DFT results

| Compound | System | Method | Remark | Quadrupole coupling C_Q of ¹⁷O [MHz] |
|---|---|---|---|---|
| InGaZnO4 (amorphous) | O atom (bonded to 1 In and 2 Ga; 3.28 Å from the defect) at an O vacancy (charge 0; the missing O was bonded to 3 In and 1 Zn; nearest metals In at 1.7 Å, Zn at 1.7 Å, In at 2.3 Å, In at 2.6 Å and Ga at 3.6 Å) | HSE06 on r2SCAN geometries | such values missed their lab check; a learned potential made the glass | 5.80 |